DFT results

Ga7N3SbAs3 (R3) | hybrid DFT (HSE06) | energy of mixing from Ga7N3As4 and Ga7N3Sb4 in the R3 structure: 15.87 meV/atom